Q: What does TPSS give for hexagonal MgZnNF in P-6m2, No. 187 ((0001) biaxial strain, ε = -3%)?
A: The calculated band gap is 0.00 eV.